DFT results

With PBEsol on HSE06 geometries, we obtain for the V_O-Ti_Zr associate in monoclinic ZrO2 (P21/c) (charge +1, spin 1/2, on the O site with 3 Zr at a mean 2.09 Å, about C1 symmetry, nucleus: Zr with 6 O at 2.00 to 2.25 Å, 3.59 Å from the atom with the most spin) (remark: hardly checked against measurements for such a metal; the isotropic part is numerically unsure by about 3 MHz; the isotropic part lacks core polarization) an isotropic ⁹¹Zr HFCC of 4.76 MHz.